Calculated properties

single Cu adatom on the Al(111) surface alloy with 25 at.% Pd in the outermost layer | transition-state theory on RPBE with r2SCAN+rVV10's prefactor (remark: not checked against measurements; a lower route may have been missed; a lower site may have been missed; the adatom is metastable, as it's lower once it enters or rearranges the surface; the adatom is partly embedded, or the surface buckles under it; probably depends on the cell's size; the added element's arrangement is assumed; the prefactor is assumed, and may be tenfold off) | per-path rate constant for adatom exchange with a surface atom at 25 °C 1.2e+09 s⁻¹ | per-path rate constant for adatom exchange with a surface atom at 100 °C 6.4e+09 s⁻¹ | per-path rate constant for adatom exchange with a surface atom at 250 °C 4.2e+10 s⁻¹ | per-path rate constant for adatom exchange with a surface atom at 400 °C 1.2e+11 s⁻¹